Computed values

With PET-OMAD-S (machine-learned potential), we obtain for Zr2NbRh [P4/mmm] a lowest optical phonon frequency at Γ (imaginary shown as negative) of 113.9 cm⁻¹. With GGA-PBEsol, we obtain for La2Cu3Ga6 [P-62m] a lowest optical phonon frequency at Γ (imaginary shown as negative) of 67.07 cm⁻¹. With EAM (force field), we obtain for Ta3Au2 [I4/mmm] (remark: doubtful: it relaxed to a cell whose proportions differ from the given one's by over 8%) a lowest optical phonon frequency at Γ (imaginary shown as negative) of 69.44 cm⁻¹. With rVV10, we obtain for Hf3V2S10 [C2/m] a lowest optical phonon frequency at Γ (imaginary shown as negative) of 40.47 cm⁻¹. With GGA-PBEsol, we obtain for TaCo2Al5 [I4/mmm] a lowest optical phonon frequency at Γ (imaginary shown as negative) of 134.3 cm⁻¹. Calculations on Ti3Mo2 [R-3m] with GGA-PBEsol yield a lowest optical phonon frequency at Γ (imaginary shown as negative) of 152.6 cm⁻¹. Calculations on Ru6Pt [R-3m] with GGA-PBEsol yield a lowest optical phonon frequency at Γ (imaginary shown as negative) of 67.35 cm⁻¹. With GGA-PBEsol, we obtain for Sc5ZrP6 [C2/m] a lowest optical phonon frequency at Γ (imaginary shown as negative) of 147.4 cm⁻¹. Calculations on Ni2AuCu [P4mm] with EAM (force field) yield a lowest optical phonon frequency at Γ (imaginary shown as negative) of 87.98 cm⁻¹. With GGA-PBEsol, we obtain for SnGe4 [I41/a] a lowest optical phonon frequency at Γ (imaginary shown as negative) of 76.76 cm⁻¹. With GGA-PBEsol, we obtain for ScHfZn2 [Fm-3m] a lowest optical phonon frequency at Γ (imaginary shown as negative) of 143.4 cm⁻¹. Calculations on CsSbF4 [C2] with SevenNet-0+D3(BJ) (machine-learned potential) yield a lowest optical phonon frequency at Γ (imaginary shown as negative) of 52.13 cm⁻¹. Calculations on Hf6NO [R-3] with GGA-PBEsol yield a lowest optical phonon frequency at Γ (imaginary shown as negative) of 90.16 cm⁻¹. With GGA-PBEsol, we obtain for In2GaAl2As5 [C2] a lowest optical phonon frequency at Γ (imaginary shown as negative) of 69.09 cm⁻¹. With PET-OMAD-S (machine-learned potential), we obtain for Pd4Ag5 [I4/mmm] a lowest optical phonon frequency at Γ (imaginary shown as negative) of 109.2 cm⁻¹. With PET-OMat-S (machine-learned potential), we obtain for La2Ni2Sn [P4/mbm] a lowest optical phonon frequency at Γ (imaginary shown as negative) of 36.10 cm⁻¹. With MACE-MPA-0 (machine-learned potential), we obtain for Ni6ZnGa8 [R-3] a lowest optical phonon frequency at Γ (imaginary shown as negative) of 74.29 cm⁻¹. With PET-MAD-S 1.6 (machine-learned potential), we obtain for Y2PdGe2 [P4/mbm] a lowest optical phonon frequency at Γ (imaginary shown as negative) of -49.07 cm⁻¹. With PET-OMat-S (machine-learned potential), we obtain for TiV6Mo5 [Cmmm] a lowest optical phonon frequency at Γ (imaginary shown as negative) of 128.7 cm⁻¹. With MACE-MPA-0 (machine-learned potential), we obtain for Ag3Cu2 [P4/nmm] a lowest optical phonon frequency at Γ (imaginary shown as negative) of 39.05 cm⁻¹. With PET-MAD-S 1.6 (machine-learned potential), we obtain for NaAcPo2 [R-3m] a lowest optical phonon frequency at Γ (imaginary shown as negative) of 62.01 cm⁻¹. Calculations on LaH2Cl [R-3m] with rVV10 yield a lowest optical phonon frequency at Γ (imaginary shown as negative) of 49.51 cm⁻¹. With GGA-PBEsol, we obtain for Hf2Mo3Si4 [P21/c] a lowest optical phonon frequency at Γ (imaginary shown as negative) of 99.08 cm⁻¹. Calculations on CsRb4F5 [C2/m] with GGA-PBEsol yield a lowest optical phonon frequency at Γ (imaginary shown as negative) of 48.17 cm⁻¹. Calculations on Ru3PtGa4 [R-3m] with GGA-PBEsol yield a lowest optical phonon frequency at Γ (imaginary shown as negative) of 104.9 cm⁻¹. With GGA-PBEsol, we obtain for Ta4SiSe8 [F-43m] a lowest optical phonon frequency at Γ (imaginary shown as negative) of -87.85 cm⁻¹. Calculations on Fr2WBr6 [Fm-3m] with GGA-PBEsol yield a lowest optical phonon frequency at Γ (imaginary shown as negative) of 37.06 cm⁻¹. Calculations on Ti2IrRh [Cmcm] with PET-MAD-S 1.6 (machine-learned potential) yield a lowest optical phonon frequency at Γ (imaginary shown as negative) of 69.41 cm⁻¹. With EAM (force field), we obtain for MgZrCo [Cmcm] (remark: doubtful: it relaxed to a cell whose proportions differ from the given one's by over 8%) a lowest optical phonon frequency at Γ (imaginary shown as negative) of 96.18 cm⁻¹. Calculations on CaCoNi2Ga4 [R-3m] with MACE-MPA-0 (machine-learned potential) yield a lowest optical phonon frequency at Γ (imaginary shown as negative) of 81.38 cm⁻¹. Calculations on Ni5In [Cmmm] with PET-OMat-S (machine-learned potential) yield a lowest optical phonon frequency at Γ (imaginary shown as negative) of 125.0 cm⁻¹. With r²SCAN, we obtain for RhAg2F8 [C2/m] (remark: doubtful: it relaxed to a cell whose proportions differ from the given one's by over 8%) a lowest optical phonon frequency at Γ (imaginary shown as negative) of -210.4 cm⁻¹.